First-principles data

Compound, Space group, System, Method, Result
matlockite-type BaFI, P4/nmm, "(100) surface, 6.9 Å film", HSE06@PBE, electron affinity 1.37 eV
V2WTaS8, Pmm2, -, HSE12s, maximum spin magnetic moment on a single atom 1.666 μ_B
TiPd2Sb, P4/mmm, -, PBEsol, mean density of states in a window of roughly ±0.4 eV centred on EF 0.723 states/eV per atom
BaPt2Zn4, P42/mnm, "(100) surface, 3.9 Å film", r2SCAN+D3(BJ), γ_surf 1.41 J/m²